Calculated properties

ωB97M-V//ωB97X-D3(BJ) run on gas-phase dissociative ionization e⁻ + SnMe3(dmp) → SnMe3⁺ + dmp + 2 e⁻, dmp: 3-dimethylaminopropyl (remark: not checked against measurements) finished: thermochemical threshold energy at 0 K = 9.25 eV
ωB97M-V//ωB97X-D3(BJ) run on gas-phase dissociative electron attachment e⁻ + SnCl3(NHtBu) → SnCl3⁻ + NHtBu (remark: not checked against measurements) finished: thermochemical threshold energy at 0 K = -1.20 eV
PBE0-D3(BJ)//ωB97X-D3(BJ) run on gas-phase DEA reaction RhOF + e⁻ → RhO⁻ + F (remark: not checked against measurements) finished: thermochemical threshold energy at 0 K = 2.69 eV
B2GP-PLYP-D3(BJ)//ωB97X-D3(BJ) run on reaction AsCl(g) + e⁻ → As⁺(g) + Cl⁻(g) + e⁻ (remark: not checked against measurements; an atom's spin-orbit lowering may be too small) finished: thermochemical threshold energy at 0 K = 9.25 eV
B2GP-PLYP-D3(BJ)//ωB97X-D3(BJ) run on the gas-phase dissociative ionization e⁻ + CoCl(CO)3 → Co(CO)3 + Cl⁺ + 2 e⁻ (remark: not checked against measurements; a ground state's spin is unsure; spin-contaminated) finished: thermochemical threshold energy at 0 K = 16.62 eV
CCSD(T)//ωB97X-D3(BJ) run on gas-phase dissociative ionization e⁻ + BMeF → BF⁺ + CH3 + 2 e⁻ (remark: not checked against measurements) finished: thermochemical threshold energy at 0 K = 13.09 eV
r2SCAN-D4//ωB97X-D3(BJ) run on gas-phase ion-pair formation e⁻ + AlH3(NMe3) → AlH2(NMe3)⁺ + H⁻ + e⁻ (remark: not checked against measurements) finished: thermochemical threshold energy at 0 K = 8.28 eV
B2GP-PLYP-D3(BJ)//ωB97X-D3(BJ) run on gas-phase dissociative ionization e⁻ + RhCp(C2Me2) → RhCp⁺ + MeC≡CMe + 2 e⁻, C2Me2: 2-butyne (remark: not checked against measurements) finished: thermochemical threshold energy at 0 K = 9.40 eV